Crystal; Space group; Method; Result
europium digermanide; No. 65; DFT (r2SCAN); "mean Bader charge on europium atoms 1.33 e; mean Bader charge on germanium atoms -0.66 e"
SrK2P4O12; No. 82; DFT (r2SCAN); "mean Bader charge on potassium atoms 0.90 e; mean Bader charge on strontium atoms 1.71 e; mean Bader charge on phosphorus atoms 3.85 e; mean Bader charge on oxygen atoms -1.58 e"
HfTiNi4; F-43m; DFT (r2SCAN); "mean Bader charge on hafnium atoms 1.50 e; mean Bader charge on titanium atoms 1.35 e; mean Bader charge on nickel atoms -0.71 e"
MgIn2Ga3; C2/c; DFT (r2SCAN); "mean Bader charge on magnesium atoms 1.51 e; mean Bader charge on indium atoms -0.18 e; mean Bader charge on gallium atoms -0.39 e"
CoNi3Se2S2; No. 35; DFT (r2SCAN); "mean Bader charge on nickel atoms 0.45 e; mean Bader charge on cobalt atoms 0.57 e; mean Bader charge on selenium atoms -0.38 e; mean Bader charge on sulfur atoms -0.59 e"
Zr2Sc; No. 63; DFT (r2SCAN); "mean Bader charge on scandium atoms 1.13 e; mean Bader charge on zirconium atoms -0.57 e"
Rh2TiHfSb2; No. 6; DFT (r2SCAN); "mean Bader charge on hafnium atoms 1.71 e; mean Bader charge on titanium atoms 1.47 e; mean Bader charge on rhodium atoms -1.36 e; mean Bader charge on antimony atoms -0.24 e"
NaLi3Ti2O6; C2/m; DFT (r2SCAN); "mean Bader charge on sodium atoms 0.86 e; mean Bader charge on lithium atoms 0.90 e; mean Bader charge on titanium atoms 2.31 e; mean Bader charge on oxygen atoms -1.36 e"